- Ca2MgNi2 (Immm): r²SCAN mean Bader basin volume (Ca) 15.2 Å³, mean Bader basin volume (Mg) 11.9 Å³, mean Bader basin volume (Ni) 31.1 Å³
- K2Mg5In3 (I4/mmm): r²SCAN mean Bader basin volume (K) 26.1 Å³, mean Bader basin volume (Mg) 11.1 Å³, mean Bader basin volume (In) 60.6 Å³
- FeRhGe<sub>2</sub> (iron rhodium germanide) (Pmc2<sub>1</sub>): r²SCAN mean Bader basin volume (Fe) 12.1 Å³, mean Bader basin volume (Rh) 16.6 Å³, mean Bader basin volume (Ge) 15.3 Å³
- Zn4B6O12Te (I-43m): r²SCAN mean Bader basin volume (Zn) 10.7 Å³, mean Bader basin volume (B) 1.2 Å³, mean Bader basin volume (O) 12.3 Å³, mean Bader basin volume (Te) 35.7 Å³
- TlYGeBr6 (P312): r²SCAN+rVV10 mean Bader basin volume (Tl) 32.8 Å³, mean Bader basin volume (Y) 14.8 Å³, mean Bader basin volume (Ge) 17.5 Å³, mean Bader basin volume (Br) 40.1 Å³
- BeSiAsP (Cc): r²SCAN mean Bader basin volume (Be) 2.5 Å³, mean Bader basin volume (Si) 10.6 Å³, mean Bader basin volume (As) 29.3 Å³, mean Bader basin volume (P) 28.7 Å³
- intermetallic MnPt<sub>3</sub> (I4/mmm): r²SCAN mean Bader basin volume (Mn) 9.6 Å³, mean Bader basin volume (Pt) 16.8 Å³
- Ag<sub>3</sub>Bi<sub>3</sub>AlS<sub>8</sub> (silver bismuth aluminum sulfide) (R-3m): r²SCAN mean Bader basin volume (Ag) 18.2 Å³, mean Bader basin volume (Bi) 21.8 Å³, mean Bader basin volume (Al) 5.0 Å³, mean Bader basin volume (S) 25.7 Å³
- La<sub>2</sub>Pd<sub>3</sub>AgSb<sub>4</sub> (lanthanum palladium silver antimonide) (P-4m2): r²SCAN mean Bader basin volume (La) 24.0 Å³, mean Bader basin volume (Pd) 21.5 Å³, mean Bader basin volume (Ag) 20.3 Å³, mean Bader basin volume (Sb) 25.4 Å³
- Sc<sub>2</sub>Mn<sub>4</sub>Zn<sub>3</sub>C<sub>3</sub> (scandium manganese zinc carbide) (C2/c): r²SCAN mean Bader basin volume (Sc) 10.5 Å³, mean Bader basin volume (Mn) 10.7 Å³, mean Bader basin volume (Zn) 17.1 Å³, mean Bader basin volume (C) 10.9 Å³
- intermetallic MgPtZn<sub>2</sub> (Pmmn): r²SCAN mean Bader basin volume (Mg) 5.3 Å³, mean Bader basin volume (Pt) 24.9 Å³, mean Bader basin volume (Zn) 14.6 Å³
- CaPt3Ge2 (P6/mmm): r²SCAN mean Bader basin volume (Ca) 13.9 Å³, mean Bader basin volume (Pt) 22.0 Å³, mean Bader basin volume (Ge) 14.2 Å³